According to DFT-PBE, a (11-20)-oriented surface of AuCuSn2 (P-3m1) (8.6 Å film) has an electron work function of 4.45 eV.
According to DFT-PBEsol, the (11-20) surface of VNbCN (P3m1) (5.8 Å film) has an electron work function of 3.98 eV.